Calculated properties

LDA run on Hf₄TiSnS₁₂ (hafnium titanium tin sulfide) (space group P-1) (remark: doubtful: it includes the strain energy of another functional's geometry) finished: ΔH_mix relative to Hf₂SnS₆ (C2/m) and Hf₂TiS₆ (C2/m) = 15.76 meV/atom